Calculations on bis(ethylcyclopentadienyl)ruthenium adsorbed on a full inhibitor layer of acetylacetone (enol) (bound by Hacac → C5H7O2* + ½ H2; 2.7 per nm²), less one molecule per cell, on clean tungsten (110) surface (1.48 nm² supercell) with transition-state theory on rev-vdW-DF2//r2SCAN+rVV10 (remark: not checked against measurements; with estimated vibrations) yield a Arrhenius activation energy of molecular desorption (250 °C) of 1.47 eV, a log10 of the rate constant of molecular desorption in s⁻¹ (150 °C) of 1.1, a log10 of the rate constant of molecular desorption in s⁻¹ (250 °C) of 4.5 and a log10 of the rate constant of molecular desorption in s⁻¹ (350 °C) of 6.8.
Calculations on an O atom (bonded to H and C, and to Si of the surface) of intact adsorbed MeOH on bare CoSi2(111), ending in a Si-Co-Si trilayer (coverage 0.91 per nm²) with PBEsol ΔSCF on r2SCAN+rVV10 geometries (remark: its lab check passed, but had no case like this) yield a core-level O 1s binding energy (from the Fermi level, calibrated to one measured line) of 534.20 eV.